Simulation summary

Compound, System, Theory, Remark, Result
bare AlN(10-10), "etch step *NH2 + *NH → *N + NH3(g) (NH3 forming from NH2 and a neighbouring NH; once the site has reacted with 3 HCl), 0.93 nm² cell", HSE06-D3(BJ)//r2SCAN+rVV10, not checked against measurements; other bonds change too; the initial surface may have a lower form, "reaction energy (to the separated products, at the best site found) 3.57 eV"
Sr on the Hf sublattice paired with a missing O atom at the 180° ferroelectric domain wall on (010) in polar orthorhombic (Pca2₁) Hf0.5Zr0.5O2, "sign change of the tetragonal order parameter at a locally Pbca wall, polar sheets in register, layer-by-layer cation order along c, charge 0 defect at (x, y, z) = (0, 0, 0) and (0.25, -0.25, -0.25) of the nonpolar parent cell, 3-fold O site, one such defect every 53 Å² of wall, O crosses the metal plane during wall migration", LDA on r2SCAN+rVV10 geometries, not checked against measurements, barrier for the same area of wall without the defect 0.766 eV
low-cristobalite SiO2 (101) facet terminated by single silanols at 4.9/nm², "In atom (in C2H6InO3; bonded to 2 C, and to O of the surface) of the adsorbed product of the step O-InMe2* + O3 → O-InMe(CH2-OOOH)* (earlier: InMe3 binds at O-H and loses Me as CH4), adsorbed at a surface density of 0.61 × 10¹⁴ per cm²", HSE06 ΔSCF on r2SCAN+rVV10 geometries, "its lab check passed, but had no case like this; its calibration, in a metal, may not carry over; the product may have lower forms", "core-level In 3d5/2 binding energy (from the vacuum level of the adsorbate-free surface, calibrated to one measured line) 450.82 eV"
the gas-phase dissociative electron attachment e⁻ + CFClI2 → CFI2 + Cl⁻, -, r2SCAN-D4//ωB97X-D3(BJ), not checked against measurements, thermochemical threshold energy at 0 K -0.63 eV
pristine CoSi2(111) terminated by a complete Si–Co–Si triple layer, "surface Si atom (bonded to 3 Co and 3 Si, and to C of the adsorbate; level with the adsorbate-free surface's top heavy atom) beside reacted AlMe2Cl (split into CH3AlCl (on Co and Si) and CH3 (on Si)), adsorbed at a surface density of 0.91 × 10¹⁴ per cm²", r2SCAN+rVV10, other products may be lower, shortest bond length Si-Co 2.32 Å; longest bond length Si-Co 2.33 Å; shortest bond length Si-Si 2.57 Å; longest bond length Si-Si 2.59 Å; bond length Si-C (to the adsorbate) 1.89 Å
gas-phase reaction AlF3(PMe3) → AlF3 + PMe3, -, a collision-limit estimate on ωB97M-V//PBE0-D3(BJ), not checked against measurements, log10 of an upper bound on the high-pressure rate constant in s⁻¹ (200 °C) 2.0; log10 of an upper bound on the high-pressure rate constant in s⁻¹ (300 °C) 4.8; log10 of an upper bound on the high-pressure rate constant in s⁻¹ (400 °C) 6.7
Mg/Si co-substituted wurtzite AlN with cation-site fractions of 8.33% Mg and 8.33% Si, "(0001) thin film under -2% biaxial strain, one quasirandom Al40Mg4Si4N48 supercell", r2SCAN, the same calculation in r2SCAN+rVV10 missed its lab check, electromechanical coupling kt² 3.5 %
2H-WSe2 (space group P63/mmc) with As replacing 2.08% of the Se atoms (6.7×10²⁰ cm⁻³), "non-SOC calculation, bulk layered phase, ordered array of charge-neutral dopants, undoped lattice constants from r2SCAN+rVV10", LAK on r2SCAN+rVV10 geometries, the same calculation in HSE06 missed its lab check, theoretical change in the band gap (undoped host with as many holes in jellium) 0.001 eV